## Al4Cu2Ta3 (space group C2/m)
vdW-DF-cx results
remark: doubtful: it includes the strain energy of another functional's geometry
E_form: -0.12 eV atom⁻¹

## Ba3MoO6 (space group C2/m), +4.5% shear strain between [100] and [010]
HSE06 hybrid DFT results
conduction-band effective mass: 0.81 m₀

## La2Cu2S5 (space group P42/m)
MACE-MPA-0 (machine-learned potential) results
bulk modulus B_0: 69 GPa

## Co2Ni3Pt2 (space group Cmmm)
r2SCAN meta-GGA results
average volume per atom: 12.3 Å3/atom